DFT-HSE06 gives a missing oxygen atom with 2 added hydrogen atoms near the interface of o-HfO2(100) on a-SiO2 (d = 0.7 Å from interface 1, in the o-HfO2 region) (remark: one site in one model; a metastable level; this method missed its lab check) a transition level above valence band of orthorhombic HfO2 (+2/+1) of 5.05 eV and a transition level above valence band of orthorhombic HfO2 (+1/0) of 3.67 eV.